Simulation summary

formula & space group & case & method & remark & conduction-band effective mass [mₑ] & expt. \\
\hline
orthorhombic Cs2MnSe2 & #72 & - & DFT (PBEsol) & doubtful & 6.46 & - \\
tetragonal ordered Hf0.25Ti0.75O2 & #111 & - & DFT (PBEsol) & - & 1.81 & - \\
rhombohedral ordered Sr0.5Ca0.5O & #166 & +2.4% axial strain in the [0001] direction & DFT (PBEsol) & - & 0.54 & - \\
hexagonal diamond Si & P63/mmc & +1.6% uniaxial strain along [0001] & rSCAN & - & 0.27 & unstrained Si (phase not stated): electron mass 0.19 m_e (smallest effective mass) \\
PtSe2 & - & free-standing 2D crystal, uniaxially strained in-plane by -2.4%, normal to a shortest lattice vector & DFT (PBE) & doubtful & 0.29 & - \\
BaPbTi2O6 & Fm-3m & - & BLYP & doubtful & 0.62 & - \\
orthorhombic MgHf2O5 & #63 & - & DFT (PBE) & - & 1.57 & - \\
hexagonal B2NP & #187 & - & GLLB-SC & - & 0.12 & - \\
tetragonal Ba2SnTiO6 & #123 & under biaxial strain of -3% in the (001) plane, other dimensions fixed & DFT (PBE) & doubtful & 0.64 & - \\
monoclinic WCr3O12 & #6 & - & rVV10 & - & 1.82 & - \\
rhombohedral AsCl3 & #148 & at 1 gigapascals & DFT-LDA & doubtful: it relaxed to a cell whose proportions differ from the given one's by over 8% & 0.89 & - \\
rhombohedral InScO3 & #161 & - & DFT (PBE) & - & 0.39 & - \\
tetragonal LaSc2S4Cl & #123 & - & DFT (PBEsol) & - & 0.70 & - \\
CdCl2 & R-3m & +1% biaxial strain in the (0001) plane & PBE+D3 & - & 0.38 & - \\
Sc6InAlN8 & Pmmm & +0.75% uniaxial strain along [100] & DFT (PBE) & - & 0.27 & - \\
SrGeO2 & - & free-standing 2D crystal & WC & doubtful: the pseudopotential, basis or grid may have caused an error & 2.62 & - \\
orthorhombic ordered AlP0.5As0.5 & #31 & - & r2SCAN meta-GGA & doubtful & 0.32 & - \\
WMo3S3Se5 & P3m1 & +2.4% biaxial strain in the (0001) plane & GFN1-xTB (tight binding) & - & 0.95 & - \\
InGa2Al2As5 & Cm & -2% uniaxial strain along [010] & DFT (PBE) & - & 0.04 & - \\
monoclinic Sr2ZnWO6 & - & +1.5% axial strain in the [010] direction & GLLB-SC & - & 2.52 & - \\
cubic BaZrO3 & Pm-3m & +1.2% uniaxial strain along [111] & revPBE & - & 0.51 & - \\
YNbO4 & P21/c & +2.4% uniaxial strain along [001], other dimensions held & revPBE & doubtful: the differences between the cells may be largely numerical noise or rounding & 0.70 & - \\
rhombohedral Al4C3 & R-3m & +3% biaxial strain in the (0001) plane & DFT (PBEsol) & doubtful & 0.32 & - \\
LiBS2 & P3m1 & +1% uniaxial strain along [0001] & DFT-LDA & - & 0.39 & - \\